First-principles data

With ωB97M(2) with measured sublimation enthalpies, we obtain for the reaction WOF4(g) + 2/3 CH3CH2OH(g) → W(s) + 1/3 CO2(g) + CO(g) + 4 HF(g) (remark: the same calculation in ωB97M-V missed its lab check) a Δ<sub>r</sub>H(298 K) of 3.53 eV.

With ωB97M-V with measured sublimation enthalpies and rev-vdW-DF2's formation energy of the solid, we obtain for the reaction 2 Ni(PF3)4(g) + 27 [Al(CH3)2Cl]2(g) + 57/2 H2(g) → Ni2Al3(s) + 24 Al(CH3)2F(g) + 27 Al(CH3)Cl2(g) + 33 CH4(g) + 8 PH3(g) (remark: this method missed its lab check) a Δ<sub>r</sub>H(298 K) of -1.43 eV.